Calculated properties

The etch step (*Ge)SiF3 + H2O(g) → *GeH + SiF3(OH)(g) (H2O breaking the last Si-Ge back bond) on Ge(111) with a single hydrogen atom chemisorbed on each first-layer germanium atom (1.25 nm² slab model) was studied in r2SCAN+rVV10, where its length of the new Ge-H bond in the product equals 1.54 Å.